compound  symmetry  case  method  remark  result
baddeleyite-type hafnium oxide  -  tantalum–carbon defect pair (Ta_Hf–C_O), charge 0, spin 1/2, on the O site with 4 Hf at a mean 2.20 Å, about C1 symmetry, nucleus: Hf with 6 O at 2.03 to 2.25 Å and 1 C at 2.34 Å, 2.34 Å from the atom with the most spin  hybrid DFT (HSE06)  this charge is never the stable one  net spin on the atom (in its Voronoi cell) 0.074 electrons; net s spin on the atom (in its PAW sphere) 0.002 electrons; net p spin on the atom (in its PAW sphere) 0.007 electrons; net d spin on the atom (in its PAW sphere) 0.055 electrons
ordered Hf0.5Zr0.5O2  Pc  gold replacing hafnium (Au_Hf), polar orthorhombic phase, Hf and Zr in alternate (001) planes, charge -2, spin 1/2, about C1 symmetry, nucleus: Hf with 7 O at 2.05 to 2.26 Å, 3.68 Å from the atom with the most spin  DD-PBE0 on HSE06 geometries  -  net spin on the atom (in its Voronoi cell) 0.003 electrons
4H-silicon carbide  -  silicon–oxygen defect pair (Si_C–O_C), 4H polytype, charge +1, spin 1/2, on the hexagonal site of C and the quasi-cubic site of C, about Cs symmetry, nucleus: Si with 3 C at 1.87 Å, with the most spin  r2SCAN on HSE06 geometries  this charge is never the stable one  net spin on the atom (in its Voronoi cell) 0.485 electrons